Calculated properties

Ba2MgZn3Al4 (space group P-4m2), neutral Al interstitial, 30-atom cell, from the pure elements
functional: DFT (r2SCAN)
defect formation enthalpy ΔH_f: 0.20 eV

SnNi2Se2S (space group C2/m, #12)
functional: DFT (LDA)
density of states N(E) averaged over approximately E_F ± 0.4 eV: 0.543 states/eV per atom